HSE06+D3 predicts that In1 S1 Sb3 Se1 Te4 (Pm) has a theoretical density of 6.065 g/cc, a mean NN distance of 2.817 Å, a lattice parameter a of 7.162 Å, a unit-cell edge length b of 4.150 Å, a length of lattice vector c of 10.43 Å and a β (conventional cell) of 103.3 degrees.
DFT-r2SCAN gives RbSc<sub>5</sub>Te<sub>4</sub>Se<sub>4</sub> (Cm, No. 8) a theoretical density of 4.627 g/cc, a mean NN distance of 2.821 Å, a lattice parameter a of 20.79 Å, a unit-cell edge length b of 4.037 Å, a length of lattice vector c of 10.09 Å and a β (conventional cell) of 105.5 degrees.